Relaxed structures from a DFT study of SiH3CH3 adsorbed on Si-terminated MnP-type RhSi(011) (axes b < a < c) precovered with 10.1 F per nm²

They can include metastable forms and reference structures, such as a clean host or a free molecule. Learned potentials proposed many of the starting structures, and made any amorphous part.

A slab (CF16H6Rh48Si49), relaxed in rev-vdW-DF2 with the first 48 atoms held:
120
Lattice="13.2151 0 0 -5.5688 11.9845 0 0 0 25" pbc="T T F"
Si 12.645 1.027 6
Si 5.431 1.414 6
Si 7.949 4.023 6
Si 0.735 4.41 6
Si 3.253 7.019 6
Si 9.255 7.406 6
Si -1.443 10.016 6
Si 4.559 10.403 6
Rh 10.353 0.718 6.726
Rh 1.421 2.201 6.726
Rh 5.657 3.714 6.726
Rh 9.94 5.197 6.726
Rh 0.961 6.71 6.726
Rh 5.244 8.194 6.726
Rh -3.735 9.707 6.726
Rh 0.548 11.19 6.726
Rh 3.475 0.243 6.992
Rh 7.711 1.756 6.992
Rh -1.221 3.239 6.992
Rh 3.015 4.752 6.992
Rh 7.298 6.235 6.992
Rh -1.681 7.748 6.992
Rh 2.602 9.231 6.992
Rh 6.838 10.744 6.992
Si 3.701 2.543 7.718
Si 9.702 2.93 7.718
Si -0.995 5.539 7.718
Si 5.006 5.926 7.718
Si 7.524 8.535 7.718
Si 0.31 8.922 7.718
Si 2.828 11.531 7.718
Si -4.386 11.918 7.718
Si 0.161 2.173 8.795
Si 6.162 2.559 8.795
Si 8.68 5.169 8.795
Si 1.466 5.556 8.795
Si 3.984 8.165 8.795
Si -3.23 8.552 8.795
Si -0.712 11.161 8.795
Si 5.289 11.548 8.795
Rh 6.848 0.35 9.521
Rh 11.084 1.863 9.521
Rh 2.152 3.346 9.521
Rh 6.388 4.859 9.521
Rh -2.544 6.343 9.521
Rh 1.692 7.856 9.521
Rh 5.975 9.339 9.521
Rh -3.004 10.852 9.521
Rh 8.056 7.366 9.723
Rh -0.968 8.896 9.729
Rh 3.354 10.383 9.731
Rh 4.231 1.381 9.755
Rh 8.456 2.933 9.751
Rh -0.481 4.37 9.75
Rh 3.756 5.943 9.794
Rh 7.575 11.935 9.764
Si 9.152 0.684 10.517
Si 1.981 1.079 10.517
Si 4.423 3.721 10.499
Si 10.464 4.09 10.513
Si -0.268 6.702 10.472
Si 5.781 7.106 10.498
Si 8.22 9.718 10.45
Si 1.051 10.068 10.462
Si 11.671 0.733 11.65
Si 0.84 3.422 11.63
Si 6.91 3.72 11.59
Si 9.437 6.342 11.639
Si -2.439 9.724 11.62
Si 5.517 0.47 11.716
Si 2.288 6.756 11.688
Si 4.688 9.421 11.651
Rh 7.647 1.49 12.138
Rh 6.698 10.45 12.139
Rh 11.776 3.015 12.16
Rh 2.856 4.463 12.156
Rh 7.064 6.093 12.222
Rh 2.37 9.171 12.205
Rh -1.748 7.491 12.251
Rh -2.389 11.97 12.261
Rh 9.099 4.041 12.397
Rh 0.334 5.723 12.423
Rh 4.506 7.234 12.396
Rh 8.794 8.574 12.379
Rh -0.216 10.116 12.409
Rh 0.778 1.234 12.456
Rh 5.008 2.788 12.492
Rh 4.115 11.653 12.623
Si 0.491 7.988 13.278
Si 1.75 11.314 13.274
Si 9.446 1.902 13.702
Si 5.714 4.76 13.702
Si -3.858 10.544 13.655
Si 7.258 7.643 13.95
Si 2.099 2.025 14.23
F 11.01 2.293 14.21
Si -2.031 6.256 14.24
F 2.187 3.67 14.347
F 9.928 5.174 14.332
H 4.602 11.053 14.309
F 7.97 11.155 14.336
F 4.47 5.549 14.446
F 3.696 1.725 14.468
F 5.921 8.384 14.512
F -0.837 5.218 14.658
F 0.679 7.921 14.882
F 1.511 11.443 14.869
F 6.534 4.238 14.986
F -3.012 10.214 14.983
F 8.774 1.997 15.157
F 7.979 7.25 15.322
F -2.249 7.144 15.542
F 1.432 1.596 15.613
H 3.738 8.465 15.648
Si 4.627 10.785 15.875
H 6.075 10.566 16.124
H 2.474 9.595 16.22
C 3.537 9.333 16.29
H 9.741 0.077 16.477
H 3.75 9.035 17.329

A slab (CF16H6Rh48Si49), relaxed in rev-vdW-DF2 with the first 48 atoms held:
120
Lattice="13.2151 0 0 -5.5688 11.9845 0 0 0 25" pbc="T T F"
Si 12.645 1.027 6
Si 5.431 1.414 6
Si 7.949 4.023 6
Si 0.735 4.41 6
Si 3.253 7.019 6
Si 9.255 7.406 6
Si -1.443 10.016 6
Si 4.559 10.403 6
Rh 10.353 0.718 6.726
Rh 1.421 2.201 6.726
Rh 5.657 3.714 6.726
Rh 9.94 5.197 6.726
Rh 0.961 6.71 6.726
Rh 5.244 8.194 6.726
Rh -3.735 9.707 6.726
Rh 0.548 11.19 6.726
Rh 3.475 0.243 6.992
Rh 7.711 1.756 6.992
Rh -1.221 3.239 6.992
Rh 3.015 4.752 6.992
Rh 7.298 6.235 6.992
Rh -1.681 7.748 6.992
Rh 2.602 9.231 6.992
Rh 6.838 10.744 6.992
Si 3.701 2.543 7.718
Si 9.702 2.93 7.718
Si -0.995 5.539 7.718
Si 5.006 5.926 7.718
Si 7.524 8.535 7.718
Si 0.31 8.922 7.718
Si 2.828 11.531 7.718
Si -4.386 11.918 7.718
Si 0.161 2.173 8.795
Si 6.162 2.559 8.795
Si 8.68 5.169 8.795
Si 1.466 5.556 8.795
Si 3.984 8.165 8.795
Si -3.23 8.552 8.795
Si -0.712 11.161 8.795
Si 5.289 11.548 8.795
Rh 6.848 0.35 9.521
Rh 11.084 1.863 9.521
Rh 2.152 3.346 9.521
Rh 6.388 4.859 9.521
Rh -2.544 6.343 9.521
Rh 1.692 7.856 9.521
Rh 5.975 9.339 9.521
Rh -3.004 10.852 9.521
Rh 4.226 1.387 9.726
Rh -0.485 4.37 9.743
Rh 8.057 7.386 9.715
Rh -0.961 8.892 9.74
Rh 3.36 10.378 9.743
Rh 8.454 2.93 9.763
Rh 3.728 5.895 9.756
Rh 7.585 11.92 9.841
Si 5.749 7.08 10.437
Si 9.134 0.702 10.48
Si 1.971 1.109 10.495
Si 4.431 3.706 10.545
Si 10.456 4.103 10.507
Si -0.253 6.687 10.5
Si 1.062 10.077 10.498
Si 8.24 9.689 10.573
Si 11.689 0.762 11.636
Si 0.849 3.42 11.627
Si 6.92 3.694 11.581
Si 9.451 6.387 11.646
Si -2.385 9.736 11.593
Si 5.516 0.549 11.655
Si 2.281 6.722 11.698
Si 4.703 9.399 11.672
Rh 11.779 3.054 12.143
Rh 7.126 6.089 12.127
Rh 3.249 0.002 12.168
Rh 7.648 1.452 12.19
Rh 2.839 4.426 12.199
Rh 2.378 9.029 12.174
Rh -1.73 7.511 12.266
Rh 0.716 1.182 12.398
Rh 9.098 4.046 12.397
Rh 4.589 7.176 12.399
Rh 6.69 10.41 12.374
Rh 0.332 5.737 12.489
Rh 8.879 8.627 12.521
Rh -0.134 10.189 12.469
Rh 4.202 11.764 12.479
Rh 5.036 2.841 12.59
Si 0.481 8.009 13.331
Si 6.64 8.099 13.307
Si 9.488 1.896 13.71
Si 5.884 4.827 13.745
Si -3.52 10.605 13.738
Si 1.366 11.647 13.686
H 6.326 10.714 14.073
F 11.038 2.389 14.199
Si 2.555 3.462 14.304
F 9.895 5.199 14.319
Si -2.09 6.315 14.264
F 1.385 2.278 14.384
F 2.568 10.857 14.486
F -4.603 11.506 14.577
F -0.889 5.32 14.743
F 4.766 5.574 14.669
F 6.097 0.256 14.926
F 3.809 2.579 14.87
F 6.867 4.252 14.888
F 0.657 7.952 14.933
F 6.585 8.069 14.93
F -2.619 10.055 14.955
F 8.88 1.854 15.199
F 2.137 4.403 15.521
F -2.427 7.198 15.547
H 4.621 9.758 15.503
H 10.743 0.165 15.636
Si 5.704 10.766 15.565
H 7.633 9.571 16.607
C 7.027 10.456 16.832
H 7.677 11.331 16.944
H 6.506 10.278 17.788

A slab (CF16H6Rh48Si49), relaxed in rev-vdW-DF2 with the first 48 atoms held:
120
Lattice="13.2151 0 0 -5.5688 11.9845 0 0 0 25" pbc="T T F"
Si 12.645 1.027 6
Si 5.431 1.414 6
Si 7.949 4.023 6
Si 0.735 4.41 6
Si 3.253 7.019 6
Si 9.255 7.406 6
Si -1.443 10.016 6
Si 4.559 10.403 6
Rh 10.353 0.718 6.726
Rh 1.421 2.201 6.726
Rh 5.657 3.714 6.726
Rh 9.94 5.197 6.726
Rh 0.961 6.71 6.726
Rh 5.244 8.194 6.726
Rh -3.735 9.707 6.726
Rh 0.548 11.19 6.726
Rh 3.475 0.243 6.992
Rh 7.711 1.756 6.992
Rh -1.221 3.239 6.992
Rh 3.015 4.752 6.992
Rh 7.298 6.235 6.992
Rh -1.681 7.748 6.992
Rh 2.602 9.231 6.992
Rh 6.838 10.744 6.992
Si 3.701 2.543 7.718
Si 9.702 2.93 7.718
Si -0.995 5.539 7.718
Si 5.006 5.926 7.718
Si 7.524 8.535 7.718
Si 0.31 8.922 7.718
Si 2.828 11.531 7.718
Si -4.386 11.918 7.718
Si 0.161 2.173 8.795
Si 6.162 2.559 8.795
Si 8.68 5.169 8.795
Si 1.466 5.556 8.795
Si 3.984 8.165 8.795
Si -3.23 8.552 8.795
Si -0.712 11.161 8.795
Si 5.289 11.548 8.795
Rh 6.848 0.35 9.521
Rh 11.084 1.863 9.521
Rh 2.152 3.346 9.521
Rh 6.388 4.859 9.521
Rh -2.544 6.343 9.521
Rh 1.692 7.856 9.521
Rh 5.975 9.339 9.521
Rh -3.004 10.852 9.521
Rh 8.457 2.933 9.748
Rh -0.486 4.372 9.747
Rh 8.056 7.371 9.719
Rh -0.966 8.894 9.734
Rh 3.356 10.383 9.73
Rh 4.233 1.386 9.751
Rh 3.752 5.935 9.808
Rh 7.59 11.945 9.796
Si 9.151 0.684 10.513
Si 1.98 1.102 10.516
Si 4.424 3.711 10.527
Si 10.453 4.1 10.511
Si -0.261 6.691 10.497
Si 5.778 7.098 10.481
Si 8.225 9.706 10.477
Si 1.05 10.069 10.462
Si 0.828 3.416 11.624
Si 6.913 3.723 11.587
Si 9.439 6.368 11.64
Si 4.685 9.404 11.641
Si -2.426 9.741 11.62
Si 5.518 0.519 11.747
Si 11.676 0.728 11.65
Si 2.267 6.723 11.702
Rh 7.661 1.5 12.138
Rh 11.759 3.032 12.147
Rh 2.82 4.4 12.201
Rh 7.079 6.108 12.207
Rh 2.37 9.155 12.2
Rh 6.687 10.428 12.159
Rh -2.372 11.982 12.22
Rh -1.749 7.507 12.253
Rh 0.692 1.196 12.4
Rh 9.094 4.054 12.406
Rh 4.492 7.195 12.378
Rh 8.811 8.611 12.425
Rh -0.198 10.137 12.415
Rh 0.323 5.73 12.479
Rh 5.013 2.829 12.56
Rh 4.124 11.646 12.617
Si 0.486 8.003 13.293
Si 1.767 11.315 13.271
Si 9.458 1.908 13.7
Si 5.813 4.792 13.749
Si -3.776 10.607 13.681
Si 7.197 7.693 13.912
F 11.027 2.296 14.2
Si -2.063 6.289 14.249
Si 2.54 3.446 14.316
F 9.89 5.213 14.339
H 4.647 11.049 14.288
F -5.106 11.342 14.35
F 1.39 2.241 14.393
F 5.787 8.345 14.425
F 4.695 5.601 14.634
F -0.88 5.239 14.671
F 3.797 2.599 14.922
F 6.732 4.191 14.929
F 0.667 7.959 14.896
F 1.539 11.451 14.866
F -2.965 10.203 15.008
F 8.802 1.97 15.163
F 7.882 7.349 15.317
F 2.084 4.402 15.509
F -2.285 7.179 15.548
H 3.706 8.53 15.741
Si 4.732 10.8 15.856
H 6.174 10.49 16.035
H 2.53 9.749 16.315
C 3.578 9.429 16.357
H 9.97 0.133 16.452
H 3.813 9.157 17.399

A slab (CF16H6Rh48Si49), relaxed in rev-vdW-DF2 with the first 48 atoms held:
120
Lattice="13.2151 0 0 -5.5688 11.9845 0 0 0 25" pbc="T T F"
Si 12.645 1.027 6
Si 5.431 1.414 6
Si 7.949 4.023 6
Si 0.735 4.41 6
Si 3.253 7.019 6
Si 9.255 7.406 6
Si -1.443 10.016 6
Si 4.559 10.403 6
Rh 10.353 0.718 6.726
Rh 1.421 2.201 6.726
Rh 5.657 3.714 6.726
Rh 9.94 5.197 6.726
Rh 0.961 6.71 6.726
Rh 5.244 8.194 6.726
Rh -3.735 9.707 6.726
Rh 0.548 11.19 6.726
Rh 3.475 0.243 6.992
Rh 7.711 1.756 6.992
Rh -1.221 3.239 6.992
Rh 3.015 4.752 6.992
Rh 7.298 6.235 6.992
Rh -1.681 7.748 6.992
Rh 2.602 9.231 6.992
Rh 6.838 10.744 6.992
Si 3.701 2.543 7.718
Si 9.702 2.93 7.718
Si -0.995 5.539 7.718
Si 5.006 5.926 7.718
Si 7.524 8.535 7.718
Si 0.31 8.922 7.718
Si 2.828 11.531 7.718
Si -4.386 11.918 7.718
Si 0.161 2.173 8.795
Si 6.162 2.559 8.795
Si 8.68 5.169 8.795
Si 1.466 5.556 8.795
Si 3.984 8.165 8.795
Si -3.23 8.552 8.795
Si -0.712 11.161 8.795
Si 5.289 11.548 8.795
Rh 6.848 0.35 9.521
Rh 11.084 1.863 9.521
Rh 2.152 3.346 9.521
Rh 6.388 4.859 9.521
Rh -2.544 6.343 9.521
Rh 1.692 7.856 9.521
Rh 5.975 9.339 9.521
Rh -3.004 10.852 9.521
Rh 4.222 1.387 9.726
Rh -0.484 4.372 9.749
Rh 8.053 7.379 9.709
Rh -0.96 8.9 9.741
Rh 8.456 2.927 9.77
Rh 3.726 5.896 9.757
Rh 3.366 10.389 9.768
Rh 7.591 11.933 9.799
Si 5.743 7.081 10.442
Si 9.143 0.695 10.526
Si 1.965 1.109 10.502
Si 4.427 3.707 10.543
Si 10.457 4.101 10.511
Si -0.257 6.694 10.499
Si 8.244 9.69 10.527
Si 1.065 10.079 10.502
Si 5.503 0.55 11.636
Si 11.689 0.748 11.627
Si 0.838 3.416 11.63
Si 6.916 3.701 11.585
Si 9.449 6.388 11.644
Si -2.4 9.753 11.616
Si 2.278 6.731 11.701
Si 4.707 9.405 11.703
Rh 7.115 6.111 12.139
Rh 3.22 0.022 12.193
Rh 7.642 1.451 12.204
Rh 11.765 3.04 12.151
Rh 2.828 4.425 12.196
Rh 2.372 9.038 12.187
Rh 6.738 10.401 12.24
Rh -1.735 7.522 12.261
Rh 0.698 1.182 12.403
Rh 9.088 4.064 12.399
Rh 4.581 7.178 12.408
Rh 0.329 5.741 12.485
Rh 8.859 8.616 12.484
Rh -0.155 10.2 12.461
Rh 5.03 2.846 12.587
Rh 4.242 11.76 12.598
Si 0.463 8.02 13.33
Si 6.627 8.155 13.314
Si 9.447 1.956 13.728
Si 5.849 4.851 13.739
Si -3.703 10.65 13.69
Si 1.254 11.711 13.722
F 11.013 2.364 14.228
Si 2.534 3.48 14.31
F 9.867 5.238 14.33
Si -2.103 6.337 14.263
H 5.047 11.431 14.266
F 1.386 2.277 14.395
F -4.944 11.449 14.43
F 2.328 10.88 14.631
F -0.912 5.323 14.728
F 4.722 5.595 14.657
F 5.931 0.399 14.885
F 3.8 2.635 14.899
F 6.826 4.284 14.889
F 0.646 7.959 14.93
F 6.586 8.147 14.928
F -2.852 10.188 14.975
F 8.809 2.001 15.203
F 2.083 4.437 15.503
F -2.409 7.233 15.542
H 4.353 9.449 15.515
Si 5.047 10.745 15.718
H 6.498 10.569 15.964
H 8.769 0.01 16.848
C 4.273 11.844 17.003
H 10.338 0.838 17.055
H 4.424 11.335 17.97

A slab (CF16H6Rh48Si49), relaxed in rev-vdW-DF2 with the first 48 atoms held:
120
Lattice="13.2151 0 0 -5.5688 11.9845 0 0 0 25" pbc="T T F"
Si 12.645 1.027 6
Si 5.431 1.414 6
Si 7.949 4.023 6
Si 0.735 4.41 6
Si 3.253 7.019 6
Si 9.255 7.406 6
Si -1.443 10.016 6
Si 4.559 10.403 6
Rh 10.353 0.718 6.726
Rh 1.421 2.201 6.726
Rh 5.657 3.714 6.726
Rh 9.94 5.197 6.726
Rh 0.961 6.71 6.726
Rh 5.244 8.194 6.726
Rh -3.735 9.707 6.726
Rh 0.548 11.19 6.726
Rh 3.475 0.243 6.992
Rh 7.711 1.756 6.992
Rh -1.221 3.239 6.992
Rh 3.015 4.752 6.992
Rh 7.298 6.235 6.992
Rh -1.681 7.748 6.992
Rh 2.602 9.231 6.992
Rh 6.838 10.744 6.992
Si 3.701 2.543 7.718
Si 9.702 2.93 7.718
Si -0.995 5.539 7.718
Si 5.006 5.926 7.718
Si 7.524 8.535 7.718
Si 0.31 8.922 7.718
Si 2.828 11.531 7.718
Si -4.386 11.918 7.718
Si 0.161 2.173 8.795
Si 6.162 2.559 8.795
Si 8.68 5.169 8.795
Si 1.466 5.556 8.795
Si 3.984 8.165 8.795
Si -3.23 8.552 8.795
Si -0.712 11.161 8.795
Si 5.289 11.548 8.795
Rh 6.848 0.35 9.521
Rh 11.084 1.863 9.521
Rh 2.152 3.346 9.521
Rh 6.388 4.859 9.521
Rh -2.544 6.343 9.521
Rh 1.692 7.856 9.521
Rh 5.975 9.339 9.521
Rh -3.004 10.852 9.521
Rh 4.225 1.389 9.735
Rh -0.485 4.372 9.748
Rh 8.052 7.373 9.712
Rh -0.963 8.9 9.741
Rh 3.358 10.372 9.739
Rh 8.453 2.933 9.764
Rh 3.73 5.9 9.763
Rh 7.59 11.939 9.795
Si 9.128 0.704 10.476
Si 1.968 1.105 10.506
Si 4.432 3.707 10.546
Si 10.453 4.103 10.513
Si -0.256 6.694 10.496
Si 5.747 7.078 10.456
Si 8.247 9.689 10.509
Si 1.066 10.077 10.497
Si 11.677 0.752 11.643
Si 0.842 3.417 11.628
Si 6.921 3.717 11.588
Si 9.443 6.363 11.648
Si -2.406 9.748 11.625
Si 5.504 0.559 11.668
Si 2.28 6.723 11.703
Si 4.723 9.415 11.702
Rh 11.773 3.05 12.146
Rh 3.211 0.015 12.204
Rh 7.649 1.457 12.198
Rh 2.832 4.422 12.195
Rh 7.113 6.127 12.173
Rh -1.745 7.51 12.249
Rh 2.372 9.028 12.184
Rh 6.763 10.429 12.224
Rh 0.697 1.177 12.405
Rh 9.094 4.044 12.405
Rh 4.578 7.188 12.418
Rh 0.326 5.736 12.482
Rh 8.848 8.606 12.466
Rh -0.147 10.198 12.454
Rh 4.195 11.735 12.453
Rh 5.04 2.851 12.594
Si 0.446 8.016 13.316
Si 6.608 8.216 13.321
Si 9.492 1.817 13.739
Si -3.758 10.643 13.688
Si 1.374 11.635 13.682
Si 5.884 4.835 13.763
F 11.018 2.391 14.193
Si 2.55 3.453 14.303
F 9.886 5.206 14.322
Si -2.106 6.328 14.26
F 1.411 2.236 14.372
F 2.592 10.829 14.438
F -5.025 11.38 14.443
F -0.898 5.338 14.729
F 4.738 5.54 14.682
F 6.117 0.222 14.935
F 3.823 2.603 14.873
F 6.872 4.254 14.895
F 0.581 7.962 14.919
F 6.513 8.366 14.92
F -2.877 10.195 14.955
F 8.923 1.692 15.232
H 3.596 7.836 15.233
F 2.091 4.394 15.501
F -2.436 7.23 15.526
H 4.24 9.235 16.134
C 3.601 8.344 16.213
H 2.576 8.673 16.427
H 5.632 6.756 17.277
H 3.368 5.969 17.643
Si 4.23 7.183 17.555
H 4.202 7.886 18.872

A slab (CF16H6Rh48Si49), relaxed in rev-vdW-DF2 with the first 48 atoms held:
120
Lattice="13.2151 0 0 -5.5688 11.9845 0 0 0 25" pbc="T T F"
Si 12.645 1.027 6
Si 5.431 1.414 6
Si 7.949 4.023 6
Si 0.735 4.41 6
Si 3.253 7.019 6
Si 9.255 7.406 6
Si -1.443 10.016 6
Si 4.559 10.403 6
Rh 10.353 0.718 6.726
Rh 1.421 2.201 6.726
Rh 5.657 3.714 6.726
Rh 9.94 5.197 6.726
Rh 0.961 6.71 6.726
Rh 5.244 8.194 6.726
Rh -3.735 9.707 6.726
Rh 0.548 11.19 6.726
Rh 3.475 0.243 6.992
Rh 7.711 1.756 6.992
Rh -1.221 3.239 6.992
Rh 3.015 4.752 6.992
Rh 7.298 6.235 6.992
Rh -1.681 7.748 6.992
Rh 2.602 9.231 6.992
Rh 6.838 10.744 6.992
Si 3.701 2.543 7.718
Si 9.702 2.93 7.718
Si -0.995 5.539 7.718
Si 5.006 5.926 7.718
Si 7.524 8.535 7.718
Si 0.31 8.922 7.718
Si 2.828 11.531 7.718
Si -4.386 11.918 7.718
Si 0.161 2.173 8.795
Si 6.162 2.559 8.795
Si 8.68 5.169 8.795
Si 1.466 5.556 8.795
Si 3.984 8.165 8.795
Si -3.23 8.552 8.795
Si -0.712 11.161 8.795
Si 5.289 11.548 8.795
Rh 6.848 0.35 9.521
Rh 11.084 1.863 9.521
Rh 2.152 3.346 9.521
Rh 6.388 4.859 9.521
Rh -2.544 6.343 9.521
Rh 1.692 7.856 9.521
Rh 5.975 9.339 9.521
Rh -3.004 10.852 9.521
Rh 8.461 2.935 9.748
Rh -0.481 4.374 9.75
Rh 8.058 7.38 9.728
Rh -0.969 8.899 9.729
Rh 3.362 10.383 9.729
Rh 7.584 11.939 9.748
Rh 4.224 1.387 9.753
Rh 3.751 5.935 9.807
Si 8.227 9.706 10.444
Si 1.062 10.066 10.44
Si 9.148 0.682 10.516
Si 1.951 1.115 10.518
Si 4.426 3.713 10.538
Si 10.457 4.102 10.522
Si -0.264 6.696 10.493
Si 5.773 7.103 10.485
Si 11.619 0.752 11.635
Si 0.85 3.418 11.649
Si 6.923 3.736 11.59
Si -2.432 9.777 11.631
Si 5.556 0.551 11.713
Si 9.439 6.387 11.651
Si 2.267 6.724 11.702
Si 4.689 9.405 11.662
Rh 7.679 1.521 12.143
Rh 6.743 10.508 12.114
Rh 3.292 0.074 12.152
Rh 11.791 3.041 12.15
Rh 2.83 4.405 12.217
Rh 7.084 6.118 12.203
Rh -1.755 7.536 12.247
Rh 2.369 9.156 12.193
Rh 0.615 1.047 12.408
Rh 9.107 4.066 12.418
Rh 4.489 7.194 12.383
Rh 8.812 8.667 12.433
Rh -0.188 10.154 12.374
Rh 0.318 5.741 12.474
Rh 5.026 2.843 12.575
Rh 4.113 11.643 12.635
Si 0.47 8.02 13.276
Si 1.763 11.328 13.259
Si -4.535 10.789 13.63
Si 9.482 1.918 13.704
Si 5.825 4.803 13.754
Si 7.168 7.703 13.889
F 11.055 2.304 14.197
F -3.016 11.283 14.183
Si 2.54 3.382 14.303
Si -2.071 6.343 14.256
F 1.401 2.163 14.355
F 9.899 5.251 14.355
F 5.78 8.348 14.447
H 4.498 11.05 14.361
F 4.698 5.602 14.637
F -0.877 5.318 14.702
F 1.492 11.469 14.848
F 3.804 2.535 14.896
F 6.744 4.207 14.937
F 0.612 7.988 14.884
F 7.988 10.768 15.088
F 8.835 1.989 15.17
F 7.923 7.397 15.266
F 2.074 4.308 15.514
F -2.312 7.259 15.536
H 3.571 8.389 15.542
Si 4.434 10.705 15.915
C 3.353 9.222 16.224
H 2.288 9.472 16.158
H 5.864 10.485 16.239
H 3.926 11.951 16.538
H 3.56 8.869 17.248

A slab (F16Rh48Si48), relaxed in rev-vdW-DF2 with the first 48 atoms held:
112
Lattice="13.2151 0 0 -5.5688 11.9845 0 0 0 25" pbc="T T F"
Si 12.645 1.027 6
Si 5.431 1.414 6
Si 7.949 4.023 6
Si 0.735 4.41 6
Si 3.253 7.019 6
Si 9.255 7.406 6
Si -1.443 10.016 6
Si 4.559 10.403 6
Rh 10.353 0.718 6.726
Rh 1.421 2.201 6.726
Rh 5.657 3.714 6.726
Rh 9.94 5.197 6.726
Rh 0.961 6.71 6.726
Rh 5.244 8.194 6.726
Rh -3.735 9.707 6.726
Rh 0.548 11.19 6.726
Rh 3.475 0.243 6.992
Rh 7.711 1.756 6.992
Rh -1.221 3.239 6.992
Rh 3.015 4.752 6.992
Rh 7.298 6.235 6.992
Rh -1.681 7.748 6.992
Rh 2.602 9.231 6.992
Rh 6.838 10.744 6.992
Si 3.701 2.543 7.718
Si 9.702 2.93 7.718
Si -0.995 5.539 7.718
Si 5.006 5.926 7.718
Si 7.524 8.535 7.718
Si 0.31 8.922 7.718
Si 2.828 11.531 7.718
Si -4.386 11.918 7.718
Si 0.161 2.173 8.795
Si 6.162 2.559 8.795
Si 8.68 5.169 8.795
Si 1.466 5.556 8.795
Si 3.984 8.165 8.795
Si -3.23 8.552 8.795
Si -0.712 11.161 8.795
Si 5.289 11.548 8.795
Rh 6.848 0.35 9.521
Rh 11.084 1.863 9.521
Rh 2.152 3.346 9.521
Rh 6.388 4.859 9.521
Rh -2.544 6.343 9.521
Rh 1.692 7.856 9.521
Rh 5.975 9.339 9.521
Rh -3.004 10.852 9.521
Rh 8.458 2.941 9.746
Rh -0.481 4.374 9.747
Rh 8.057 7.377 9.731
Rh -0.971 8.898 9.73
Rh 3.363 10.377 9.715
Rh 4.227 1.386 9.757
Rh 3.752 5.933 9.806
Rh 7.586 11.942 9.751
Si 8.23 9.702 10.447
Si 1.059 10.069 10.435
Si 9.124 0.705 10.463
Si 1.957 1.114 10.516
Si 4.43 3.712 10.541
Si 10.455 4.108 10.526
Si -0.265 6.696 10.502
Si 5.773 7.101 10.496
Si 11.644 0.774 11.635
Si 0.857 3.425 11.648
Si 6.929 3.736 11.594
Si -2.44 9.767 11.643
Si 5.552 0.543 11.733
Si 9.441 6.37 11.661
Si 2.27 6.72 11.7
Si 4.705 9.383 11.675
Rh 7.676 1.509 12.149
Rh -1.416 3.057 12.149
Rh 6.75 10.524 12.106
Rh 3.285 0.062 12.158
Rh 2.838 4.407 12.216
Rh 7.085 6.117 12.216
Rh 2.381 9.153 12.167
Rh -1.755 7.529 12.253
Rh 0.629 1.063 12.405
Rh 9.111 4.048 12.424
Rh 4.491 7.178 12.397
Rh 8.797 8.649 12.436
Rh -0.187 10.148 12.373
Rh 0.323 5.744 12.485
Rh 4.122 11.643 12.458
Rh 5.034 2.839 12.577
Si 0.493 8.023 13.286
Si 1.801 11.276 13.25
Si 9.513 1.799 13.704
Si -4.595 10.747 13.662
Si 5.856 4.782 13.773
Si 7.135 7.708 13.911
F 11.054 2.324 14.169
F -3.087 11.279 14.192
F 1.424 2.15 14.344
Si 2.556 3.377 14.302
Si -2.065 6.329 14.263
F 9.916 5.225 14.356
F 5.77 8.371 14.48
F -0.86 5.315 14.701
F 4.73 5.556 14.666
F 1.619 11.378 14.843
F 3.825 2.529 14.885
F 6.799 4.172 14.928
F 0.649 7.999 14.887
F 7.911 10.717 15.107
F 8.919 1.729 15.189
F 7.926 7.387 15.262
F 2.082 4.294 15.513
F -2.313 7.246 15.538
